rev-vdW-DF2 gives the MoF6 + Si → MoF5 + SiF reaction with all species adsorbed on Mo(110) (remark: this method puts whole depositions too far uphill; an adsorbed state has a lower form, perhaps behind a barrier) an energy of reaction with all species adsorbed separately of -2.10 eV. RPBE//rev-vdW-DF2 predicts that Cl atom transfer from adsorbed SiBr3Cl to the Si-terminated C54-TiSi2(111) surface, leaving SiBr3* (remark: not checked against measurements) has an energy of reaction with all species adsorbed separately of -0.41 eV. RPBE//rev-vdW-DF2 gives the reaction RuF5* + BH2* → RuF4* + BH2F* on Ru(0001) (remark: this method puts whole depositions too far uphill; a bond is so stretched that an adsorbate may be little more than its pieces) an energy of reaction with all species adsorbed separately of -1.34 eV. r²SCAN+rVV10//rev-vdW-DF2 predicts that the reaction SiCH3* → CH3* + Si* on Si-terminated tetragonal MoSi2(112) (remark: not checked against measurements; the surface itself rearranges) has an energy of reaction with all species adsorbed separately of -0.34 eV. r²SCAN+rVV10//rev-vdW-DF2 predicts that IrH(PF3)2(ads) → Ir(PF3)2(ads) + H(ads) on the Ir(111) surface (remark: this method puts whole depositions too far uphill) has an energy of reaction with all species adsorbed separately of -0.01 eV. r²SCAN+rVV10//rev-vdW-DF2 gives scission of surface-bound CHNH into surface-bound CH and NH on Rh(111) (remark: not checked against measurements; the slab's lower magnetic state isn't used) an energy of reaction with all species adsorbed separately of -0.70 eV. rev-vdW-DF2//r²SCAN+rVV10 gives the reaction [CHO2]* + Ru(tmm)(CO)3 → [CHO2]Ru(tmm)(CO)2* + CO (Ru(tmm)(CO)3 = tricarbonyl(trimethylenemethane)ruthenium) at a full inhibitor layer of HCOOH (bound by HCOOH + NH2* → CHO2* + NH3; 4.3 per nm²) on non-crystalline Si3N4 with 4.3 surface NH2 and 4.3 surface NH per square nanometer (in-plane cell area 1.16 nm²) (remark: not checked against measurements; its edge-sharing tetrahedra may be unusually reactive; one patch of a glass that a learned potential made; the slab has a lower form) a final-state energy with products adsorbed, relative to reactants at infinite separation of 0.79 eV and a reaction energy from the separated reactants to the separated products of 1.00 eV. optB88-vdW//rev-vdW-DF2 predicts that NHNH(ads) → NHN(ads) + H(ads) on the Cu(111) surface (remark: not checked against measurements) has an energy of reaction with all species adsorbed separately of 0.35 eV. RPBE//rev-vdW-DF2 gives the reaction Ni(acac)2* → Ni(acac)* + acac* on Al/Ni-terminated NiAl(110) (acac: acetylacetonate) (remark: this method puts whole depositions too far uphill) an energy of reaction with all species adsorbed separately of -0.87 eV. optB88-vdW//rev-vdW-DF2 predicts that the dissociation AlH(acac)* → AlH* + acac* on the Al/Rh-terminated RhAl(110) surface (acac: acetylacetonate) (remark: this method puts whole depositions too far uphill) has an energy of reaction with all species adsorbed separately of 1.50 eV. ωB97M-V//r²SCAN+rVV10 predicts that the reaction O-H* + MoO2Cl2 → O-MoO2Cl* + HCl at a full inhibitor layer of acetic acid (bound by AcOH + OH* → C2H3O2* + H2O; 3.4 per nm²), less one molecule per cell, on amorphous SiO2 surface with an OH density of 4.1 nm⁻² (in-plane cell area 1.45 nm²) (remark: not checked against measurements; one patch of a glass that a learned potential made; the slab has a lower form) has a final-state energy with products adsorbed, relative to reactants at infinite separation of -0.37 eV. optB88-vdW//r²SCAN+rVV10 gives the reaction O-H* + WF6 → O-WF5* + HF at a full inhibitor layer of bis(dimethylamino)dimethylsilane (bound by SiMe2(NMe2)2 + H* → SiC4H12N* + C2H7N; 1.8 per nm²) on amorphous Al2O3 with 7.2 OH per nm² (1.11 nm² cell) (remark: not checked against measurements; one patch of a glass that a learned potential made; the slab has a lower form) a final-state energy with products adsorbed, relative to reactants at infinite separation of -0.67 eV and a reaction energy from the separated reactants to the separated products of -1.06 eV. rev-vdW-DF2 gives *MoN(CO) → *MoN + *CO on β-Mo2N(001) (Mo/N-terminated) (remark: this method puts whole depositions too far uphill) an energy of reaction with all species adsorbed separately of -0.01 eV. r²SCAN+rVV10//rev-vdW-DF2 gives the reaction Al(C2H5)(Cp)* → Al(Cp)* + C2H5* on Al-terminated Al3Ti(110) (remark: this method puts whole depositions too far uphill) an energy of reaction with all species adsorbed separately of -0.05 eV. r²SCAN+rVV10//rev-vdW-DF2 predicts that the CH3NC(CH3)NCH2 + O → CH3NC(CH3)NCH + OH reaction with all species adsorbed on Ni(111) (remark: not checked against measurements) has an energy of reaction with all species adsorbed separately of 0.00 eV. optB88-vdW//r²SCAN+rVV10 predicts that the reaction O-H* + GaMe3 → O-GaMe2* + CH4 (GaMe3 = trimethylgallium) on amorphous HfO2 surface with an OH density of 6.7 nm⁻² (in-plane cell area 1.19 nm²) (remark: not checked against measurements; one patch of a glass that a learned potential made) has a final-state energy with products adsorbed, relative to reactants at infinite separation of -2.31 eV, a reaction energy from the separated reactants to the separated products of -2.05 eV and a ΔE_des (gaseous product) of 0.26 eV. r²SCAN+rVV10 predicts that the reaction Si-N + NH3 → Si-NH2 + H-N of one molecule with one Si-N bond in SiN:H (amorphous, H content 20 at.%, model Si44N62H26) (a single typical 1.72 Å bond between the attacked Si (bound to 4 N) and the leaving N (bound to 3 Si, angles to the bond 123° and 147°)) (remark: this method missed its lab check on reaction energies; the glass is a bond-switching model; other bonds change too; the attacked bond doesn't fully break) has a ΔEr with respect to the isolated gas molecule and the empty glass host (exothermic if < 0) of 2.93 eV. rev-vdW-DF2//r²SCAN+rVV10 predicts that the reaction MoO2Cl2 → MoO2Cl* + Cl* on bare TiN(100) (1.16 nm² cell) (remark: not checked against measurements) has a final-state energy with products adsorbed, relative to reactants at infinite separation of -3.53 eV. rev-vdW-DF2 predicts that the reaction CH3CH* → CH3* + CH* on Al-terminated θ-CuAl2(001) (remark: not checked against measurements) has an energy of reaction with all species adsorbed separately of -0.10 eV. rev-vdW-DF2//r²SCAN+rVV10 predicts that the reaction MoCl5 → MoCl4* + Cl* at a full inhibitor layer of (dimethylamino)trimethylsilane (bound by SiMe3(NMe2) + H* → SiC3H9* + C2H7N; 3.9 per nm²), less one molecule per cell, on amorphous Ta2O5 surface with an OH density of 4.7 nm⁻² (in-plane cell area 1.27 nm²) (remark: not checked against measurements; a product has no bond to the surface, and might desorb; one patch of a glass that a learned potential made; the slab has a lower form) has a final-state energy with products adsorbed, relative to reactants at infinite separation of -1.01 eV. optB88-vdW//rev-vdW-DF2 predicts that the reaction cyclo[CH2CHCHCHCHCH]* → C6H6* + H* on Si-terminated TiSi(210) (axes b < c < a) (remark: not checked against measurements) has an energy of reaction with all species adsorbed separately of -0.59 eV. r²SCAN+rVV10//rev-vdW-DF2 gives the reaction SiFI* → SiI* + F* on Si-terminated MnP-type RhSi(011) (axes b < a < c) (remark: not checked against measurements) an energy of reaction with all species adsorbed separately of 0.10 eV. optB88-vdW//rev-vdW-DF2 predicts that the reaction (Cp)* → CHCHCHCHCH* on Ni/Si-terminated NiSi(111) (remark: not checked against measurements) has an energy of reaction with all species adsorbed separately of 0.39 eV. optB88-vdW//r²SCAN+rVV10 gives the reaction acetone → C3H5O* + H* (by C-H scission) on bare W(110) (1.13 nm² cell) (remark: not checked against measurements) a reaction energy with the products still adsorbed and the surface annealed, referenced to the separated reactants of -2.27 eV.